Simulation summary

## polar o-phase (Pca21) Hf₀.₅Zr₀.₅O₂ (111) film with 6 layers of metal ions and vacuum on both sides, polar axis c, Hf and Zr in alternate planes, with 1 × (OH⁻ added on the positive face and H⁺ added on the negative face), doped with 1 Si for Hf per 45 Å² cell, dopants in the outermost cation layer at the polarization's negative face
r²SCAN+rVV10 results
remark: not checked against measurements; includes a lasting rearrangement of the host
ΔE_sol (reactant α-cristobalite, product m-HfO₂): 0.689 eV per Si

## slab model of the monoclinic HfO₂ (111) surface (P21/c, free-standing, 6 cation layers), unpassivated, 1 Si on Hf sites per 49 Å² surface cell, dopants in the central layers
r²SCAN on r²SCAN+rVV10 geometries results
remark: not checked against measurements
ΔE_sol (reactant α-cristobalite, product m-HfO₂): 2.308 eV per Si
doping-induced change in vacuum-level offset (absolute value): 0.29 eV

## isolated TiO₂(101) slab of 6 cation layers cleaved from bulk anatase (I41/amd), 2×1 cell with bare faces: 1 Si substituted for Ti, 39 Å² cell, dopants in the central layers
LDA on r²SCAN+rVV10 geometries results
remark: not checked against measurements
solution energy (taking up α-cristobalite and giving off rutile TiO2): 0.596 eV per Si
doping-induced change in vacuum-level offset (absolute value): 0.02 eV

## a free-standing (101) film of 6 cation layers cut from tetragonal (P42/nmc) ZrO2, indexed on a 3.6 × 3.6 × 5.2 Å cell, with 2 H2O taken up on each face, doped with 1 Si for Zr per 45 Å² cell, dopants in the second cation layer
PBEsol on r²SCAN+rVV10 geometries results
remark: not checked against measurements
ΔE_sol (reactant α-cristobalite, product m-ZrO₂): 0.333 eV per Si